First-principles data

[HSE06+SOC] HgMgS (6.25% Hg)/Ge heterojunction on a (110) Ge substrate (remark: this method failed a lab check: barrier for electrons): conduction band offset Ec(second layer) − Ec(first layer) = -0.162 eV
[HSE06+SOC] AlGaN (75% Al)/AlGaN (56.25% Al) heterojunction on a (0001) GaN substrate: conduction band offset Ec(second layer) − Ec(first layer) = -0.262 eV, calculated Eg(first layer) = 4.54 eV, calculated Eg(second layer) = 4.22 eV
[HSE06+SOC] In0.5625Al0.4375As0.5P0.5/In0.5Ga0.5As0.8125P0.1875 heterojunction on a (001) InP substrate: conduction band offset Ec(second layer) − Ec(first layer) = -0.541 eV, valence band offset Ev(first layer) − Ev(second layer) = -0.346 eV, calculated Eg(first layer) = 1.67 eV, calculated Eg(second layer) = 0.789 eV
[HSE06+SOC] Ge/SiGe (25% Ge) heterojunction on a (001) Si0.5Ge0.5 substrate: conduction band offset Ec(second layer) − Ec(first layer) = -0.476 eV, valence band offset Ev(first layer) − Ev(second layer) = 0.665 eV, calculated Eg(first layer) = 0.681 eV, calculated Eg(second layer) = 0.869 eV
[a dielectric-dependent hybrid+SOC] La0.5Bi0.5YO3/BaZrO3 on BaZrO3(001) (remark: this method failed a lab check: barrier for electrons): conduction band offset Ec(second layer) − Ec(first layer) = 0.215 eV
[HSE06+SOC] In0.625Ga0.375P/AlAs on GaAs(110): conduction band offset Ec(second layer) − Ec(first layer) = 0.0533 eV, valence band offset Ev(first layer) − Ev(second layer) = 0.155 eV, calculated Eg(first layer) = 1.76 eV, calculated Eg(second layer) = 1.97 eV
[HSE06+SOC] Ge/Ge0.9375Sn0.0625 on Ge0.9375Sn0.0625(001): conduction band offset Ec(second layer) − Ec(first layer) = -0.101 eV, valence band offset Ev(first layer) − Ev(second layer) = -0.0224 eV, calculated Eg(first layer) = 0.606 eV, calculated Eg(second layer) = 0.482 eV
[HSE06+SOC] GaAs0.375Sb0.625/In0.25Ga0.75As on GaAs0.375Sb0.625(110): conduction band offset Ec(second layer) − Ec(first layer) = -0.599 eV, valence band offset Ev(first layer) − Ev(second layer) = 0.368 eV, calculated Eg(first layer) = 0.607 eV, calculated Eg(second layer) = 0.377 eV